Crystal, Space group, Case, Functional, Remark, Result, measured
RuRhCo2Al4, "I4/mmm, no. 139", -, SCAN+rVV10, doubtful: it includes the strain energy of another functional's geometry, ΔE_f -0.90 eV atom⁻¹, -
ZrCrSb, "Pnma, no. 62", +0.8% uniaxial strain parallel to [010], r2SCAN+rVV10, -, net spin moment 0.00 μ_B/atom, -
C16H4F6P2Te2, "P-1, no. 2", -, r2SCAN+rVV10, -, ΔE_f -0.26 eV atom⁻¹, -
Zr4PtIn2Ga, "P4mm, no. 99", -, PBEsol, -, volume 19.6 Å³ per atom, -
SnAs4Se7, "P-3m1, no. 164", -, B1WC, -, computed smallest direct gap 0.823 eV, -
ZnAlNSe, "R3m, no. 160", -, MACE-MPA-0 (machine-learned potential), -, volume 15.7 Å³ per atom, -
LiCd2InSe4, "I-42m, no. 121", -, PET-OMAD-S+D3(BJ) (machine-learned potential), -, lowest optical phonon frequency at Γ (imaginary shown as negative) 45.74 cm-1, -
AuCrTe2, "Cm, no. 8", -, PBEsol, not the ground state, computed electronic band gap 0.00 eV, -
Pb2Bi2S7, "Imma, no. 74", -, MACE-MPA-0 (machine-learned potential), without LO-TO splitting, highest Γ-point phonon frequency 309 cm-1, -
α-cristobalite GeO2, P41212, +0.8% biaxial strain in the (100) plane, HSE06, -, computed electronic band gap 5.55 eV, "unstrained GeO2 (rutile, P42/mnm): band gap 4.68 eV"
PbO2, Fm-3m, -, RPA@r2SCAN, -, ΔE relative to the rutile structure 101.8 meV per atom, -
C10H18Br2N4S2Sn, "P-1, no. 2", -, rVV10, doubtful: the cell isn't fully relaxed; without LO-TO splitting, highest Γ-point phonon frequency 3320 cm-1, -